formula & symmetry & system & functional & result \\
\hline
tetragonal AlO4Ta & I-4m2 & constrained to the ScTaO4 lattice & PBEsol & theoretical smallest direct gap 2.442 eV \\
trigonal GeSc4Te7 & P-3m1 & under biaxial strain of +0.8% in the (0001) plane & HSEsol & theoretical smallest direct gap 1.751 eV \\
antifluorite CMg2 & - & under uniaxial strain of -1.2% in the [001] direction & LDA & volume 13 Å³ per atom \\
trigonal AgCo & P3m1 & - & MACE-MPA-0 (machine-learned potential) & volume 15 Å³ per atom \\
In2GaP3 & Imm2 & +1.6% uniaxial strain along [010] & PET-OMAD-S (machine-learned potential) & energy relative to the unstrained cell 1.688 meV/atom; uniaxial stress, positive in tension 1.429 GPa \\
trigonal MoSe2V & P-3m1 & - & MACE-MPA-0 (machine-learned potential) & energy of formation -0.2 eV per atom \\
orthorhombic Cu2P2Si & Pmmm & pressure: 20 GPa & r²SCAN & lattice constant a 2.726 Å; lattice constant b 3.938 Å; lattice constant c 5.909 Å; density 5.684 g/cm³; mean distance to the nearest neighbour 2.292 Å; shortest distance from Cu to its first shell of neighbours 2.261 Å \\
rhombohedral ordered Ga0.8Al0.2N & R3m & - & PBE & density 5.409 g/cm³; mean distance to the nearest neighbour 1.947 Å; lattice constant a 3.196 Å; lattice constant c 39.15 Å; mean distance from the N site to its 4 nearest neighbours 1.957 Å \\